According to r2SCAN, Heusler SnMnRh2 has a states at Fermi level with spin-orbit coupling of 0.30 per eV per atom.
According to r2SCAN, Al4Au3NiY2 (space group P-4m2) has a permittivity at 633 nm (ε1) of -5.5 and a permittivity at 633 nm (ε2) of 11.
According to r²SCAN+rVV10, Au3SbTe (space group R3m) has a mean Bader charge (Au) of -0.26 e, a mean Bader charge (Sb) of 0.66 e and a mean Bader charge (Te) of 0.12 e.
At the r2SCAN level, Cu4Sr2GeSb3 (space group P-4m2) shows a plasma frequency of 3.00 eV, a rms Fermi velocity of 5.18 ×10⁵ m/s, a resistivity times mean free path of 30.4 ×10⁻¹⁶ Ω m², a lowest plasma frequency of 2.72 eV, a highest plasma frequency of 3.13 eV and a resistivity times mean free path along best axis of 28.0 ×10⁻¹⁶ Ω m².
At the r2SCAN level, InBiSrBaO6 (space group F-43m) shows a r2SCAN gap without the coupling of 0.29 eV.
According to r²SCAN+rVV10, YSr2S3 (space group Fddd) has a states at the Fermi level of 0.29 per eV per atom.
According to r2SCAN, Dy2Ni2Sn (space group P4/mbm) has a field gradient Vzz (Ni) of 8.07 ×10²¹ V/m², a field gradient's asymmetry (Ni) of 0.25, a quadrupole coupling size (Ni) of 31.6 MHz, a highest NQR line (Ni) of 16.0 MHz, a field gradient Vzz (Sn) of 10.0 ×10²¹ V/m² and a field gradient's asymmetry (Sn) of 0.00.
At the r2SCAN level, Zn5PtY6 (space group Cmmm) shows a states at Fermi level with spin-orbit coupling of 0.68 per eV per atom and a cohesive energy with spin-orbit coupling of 3.63 eV/atom.